cubic Pd3BBi [Pm-3m]
functional: r2SCAN
ε_2 at 3 eV excluding the intraband (Drude) term: 19
ε_2 at 5 eV excluding the intraband (Drude) term: 8.6

Ca2Ir3CuSn4 [P-4m2]
functional: r2SCAN
width of the photon-energy range with hyperbolic dispersion: 0.00 eV
mean imaginary part of the interband dielectric function from 800 to 2500 nm: 43

Ni2CoS6 [C2/m]
functional: r²SCAN+rVV10
average net Bader charge per Ni atom: 0.72 e
average net Bader charge per Co atom: 0.78 e
average net Bader charge per S atom: -0.37 e

hexagonal InZnPt [P-62m]
functional: r2SCAN
Pt-5d N(E_F) per eV per Pt atom: 0.15
Zn-3d N(E_F) per eV per Zn atom: 0.008
In-5s N(E_F) per eV per In atom: 0.094
In-5p N(E_F) per eV per In atom: 0.31